Simulation summary

## TaTiSi<sub>2</sub> in Pmc2<sub>1</sub>
PBEsol results
mean density of states in a window of roughly ±0.2 eV centred on E<sub>F</sub>: 0.521 states/eV per atom
Voigt–Reuss–Hill shear modulus: 105.2 GPa
modulus of elasticity (Hill average): 265.5 GPa
Poisson's ratio (Hill): 0.262
longitudinal sound velocity v<sub>l</sub> (polycrystalline): 6.371 km s⁻¹
transverse sound velocity v<sub>t</sub> of the polycrystalline aggregate: 3.618 km s⁻¹

## Al<sub>2</sub>Mo in Cmmm, on the lattice of TaAl2
optB86b-vdW results
mean density of states in a window of roughly ±0.2 eV centred on E<sub>F</sub>: 0.823 states/eV per atom

## CuWTi in P4/nmm
PBEsol results
mean density of states in a window of roughly ±0.2 eV centred on E<sub>F</sub>: 0.510 states/eV per atom
Voigt–Reuss–Hill shear modulus: 92.12 GPa
modulus of elasticity (Hill average): 239.2 GPa
elastic constant C<sub>11</sub>: 320.1 GPa
elastic constant C<sub>12</sub>: 151.1 GPa
elastic constant C<sub>13</sub>: 130.1 GPa

## Sn<sub>3</sub>MgS<sub>2</sub>Se<sub>2</sub> in R3m
HSEsol results
mean density of states in a window of roughly ±0.2 eV centred on E<sub>F</sub>: 0.022 states/eV per atom

## AuV in P4/nmm
BEEF-vdW results
mean density of states in a window of roughly ±0.2 eV centred on E<sub>F</sub>: 1.164 states/eV per atom
⟨v<sub>F</sub>⟩: 2.717 10⁵ m/s
largest on-site spin moment: 0.000 μ_B

## ZnTi<sub>2</sub>Ge in I4/mmm
HSE06 results
mean density of states in a window of roughly ±0.2 eV centred on E<sub>F</sub>: 0.457 states/eV per atom
⟨v<sub>F</sub>⟩: 5.015 10⁵ m/s
Voigt–Reuss–Hill shear modulus: 76.34 GPa
modulus of elasticity (Hill average): 191.8 GPa
elastic constant C<sub>11</sub>: 196.6 GPa
elastic constant C<sub>12</sub>: 108.8 GPa

## Zn<sub>2</sub>Ag<sub>4</sub>Ge in Cmmm
OFR2 results
mean density of states in a window of roughly ±0.2 eV centred on E<sub>F</sub>: 0.180 states/eV per atom

## Ta4Cr in R-3m
HSE03 results
mean density of states in a window of roughly ±0.2 eV centred on E<sub>F</sub>: 0.878 states/eV per atom

## AlV<sub>2</sub> in Cmcm
optB86b-vdW results
mean density of states in a window of roughly ±0.2 eV centred on E<sub>F</sub>: 0.908 states/eV per atom

## Cu3Au-type Ag<sub>3</sub>Au
rev-vdW-DF2 results
remark: doubtful
mean density of states in a window of roughly ±0.2 eV centred on E<sub>F</sub>: 0.306 states/eV per atom
⟨v<sub>F</sub>⟩: 10.79 10⁵ m/s

## BaAu2Al3 in P6/mmm
PBEsol results
mean density of states in a window of roughly ±0.2 eV centred on E<sub>F</sub>: 0.383 states/eV per atom
Voigt–Reuss–Hill shear modulus: 41.44 GPa
modulus of elasticity (Hill average): 106.7 GPa
elastic constant C<sub>11</sub>: 123.0 GPa
elastic constant C<sub>12</sub>: 47.64 GPa
elastic constant C<sub>13</sub>: 64.50 GPa

## Sn<sub>3</sub>Fe<sub>4</sub> in I4/mmm
r2SCAN+rVV10 results
mean density of states in a window of roughly ±0.2 eV centred on E<sub>F</sub>: 0.527 states/eV per atom
spin polarization ratio near the Fermi energy: -38.95 %
largest on-site spin moment: 2.785 μ_B

## VGeSb in I4mm
r2SCAN results
mean density of states in a window of roughly ±0.2 eV centred on E<sub>F</sub>: 0.509 states/eV per atom
⟨v<sub>F</sub>⟩: 3.311 10⁵ m/s

## Pt<sub>4</sub>SiP in R-3m
r2SCAN+SOC results
mean density of states in a window of roughly ±0.2 eV centred on E<sub>F</sub>: 0.667 states/eV per atom

## Hf4N in Pm-3m, -2.25% uniaxial strain along [001], other dimensions held
r2SCAN results
mean density of states in a window of roughly ±0.2 eV centred on E<sub>F</sub>: 0.830 states/eV per atom
E(ε) − E(0): 7.368 meV per atom
uniaxial stress (tension positive): -5.810 GPa

## Ni<sub>2</sub>KSe<sub>2</sub> in I4/mmm, at 4 GPa
HSE06 results
remark: doubtful: it relaxed to a cell whose proportions differ from the given one's by over 8%
mean density of states in a window of roughly ±0.2 eV centred on E<sub>F</sub>: 0.612 states/eV per atom

## RuPt2 in I4/mmm
rSCAN results
mean density of states in a window of roughly ±0.2 eV centred on E<sub>F</sub>: 1.348 states/eV per atom
⟨v<sub>F</sub>⟩: 4.096 10⁵ m/s

## Mg<sub>2</sub>Ti<sub>3</sub> in R-3m, -0.8% biaxial strain in the (0001) plane
WC results
mean density of states in a window of roughly ±0.2 eV centred on E<sub>F</sub>: 1.295 states/eV per atom
spin polarization ratio near the Fermi energy: 1.59 %
largest on-site spin moment: 0.729 μ_B

## Ti2GaGe3 in Amm2, +1.6% biaxial strain in the (001) plane
r2SCAN+SOC results
mean density of states in a window of roughly ±0.2 eV centred on E<sub>F</sub>: 0.321 states/eV per atom
E(ε) − E(0): 7.306 meV per atom
average in-plane stress (tensile positive): 4.433 GPa

## Rh<sub>3</sub>ScB<sub>2</sub> in P6/mmm
HSE06 results
mean density of states in a window of roughly ±0.2 eV centred on E<sub>F</sub>: 0.283 states/eV per atom
Voigt–Reuss–Hill shear modulus: 118.5 GPa
modulus of elasticity (Hill average): 305.6 GPa
elastic constant C<sub>11</sub>: 397.6 GPa
elastic constant C<sub>12</sub>: 143.9 GPa
elastic constant C<sub>13</sub>: 183.1 GPa

## ScPtZn in P-62m
r2SCAN results
mean density of states in a window of roughly ±0.2 eV centred on E<sub>F</sub>: 0.703 states/eV per atom

## V2Rh in Fd-3m, on the lattice of Fe2Rh
rSCAN results
mean density of states in a window of roughly ±0.2 eV centred on E<sub>F</sub>: 0.489 states/eV per atom

## MoTi<sub>4</sub> in I4/m
AM05 results
mean density of states in a window of roughly ±0.2 eV centred on E<sub>F</sub>: 1.592 states/eV per atom

## NbTaSi<sub>3</sub>As in Cm, on the lattice of TaNbAsP3
AM05 results
mean density of states in a window of roughly ±0.2 eV centred on E<sub>F</sub>: 0.753 states/eV per atom

## Ca6PtAg in Amm2, +1.5% uniaxial strain along [010]
r2SCAN results
mean density of states in a window of roughly ±0.2 eV centred on E<sub>F</sub>: 0.696 states/eV per atom
E(ε) − E(0): 0.529 meV per atom
uniaxial stress (tension positive): 0.409 GPa

## LaZrPt2Ge2 in P-3m1
LDA results
mean density of states in a window of roughly ±0.2 eV centred on E<sub>F</sub>: 0.496 states/eV per atom

## monoclinic BiBaO<sub>3</sub> in C2/m
MS-PBEl results
mean density of states in a window of roughly ±0.2 eV centred on E<sub>F</sub>: 0.077 states/eV per atom

## Pt<sub>3</sub>BaB<sub>2</sub> in P6/mmm, on the lattice of BaRh3B2
PBEsol results
mean density of states in a window of roughly ±0.2 eV centred on E<sub>F</sub>: 0.534 states/eV per atom
free-carrier plasma energy averaged over all directions: 5.100 eV
free-carrier plasma energy in the ab plane: 4.775 eV
c-axis unscreened plasma energy: 5.695 eV
orientationally averaged ρλ figure of merit: 10.46 10⁻¹⁶ Ω m²
basal-plane resistivity scaling figure of merit (ρ<sub>0λ</sub>): 10.90 10⁻¹⁶ Ω m²

## Ga<sub>3</sub>PtY<sub>2</sub> in Cm
PBEsol results
mean density of states in a window of roughly ±0.2 eV centred on E<sub>F</sub>: 0.459 states/eV per atom
Voigt–Reuss–Hill shear modulus: 52.25 GPa
modulus of elasticity (Hill average): 133.5 GPa
free-carrier plasma energy averaged over all directions: 3.359 eV
orientationally averaged ρλ figure of merit: 20.79 10⁻¹⁶ Ω m²
Poisson's ratio (Hill): 0.278

## ZrTi<sub>2</sub>C<sub>3</sub> in Immm
HSE06 results
mean density of states in a window of roughly ±0.2 eV centred on E<sub>F</sub>: 0.103 states/eV per atom

## Hf2WPd in P4/mmm
LDA results
mean density of states in a window of roughly ±0.2 eV centred on E<sub>F</sub>: 0.678 states/eV per atom
⟨v<sub>F</sub>⟩: 4.383 10⁵ m/s

## PbSiC in Cm
PBEsol results
mean density of states in a window of roughly ±0.2 eV centred on E<sub>F</sub>: 0.328 states/eV per atom